Simulation summary

Formula & Symmetry & Method & E$_f$ [eV/atom] \\
\hline
InSeF & C2/m & PET-MAD-S 1.6+D3(BJ) (machine-learned potential) & -1.60 \\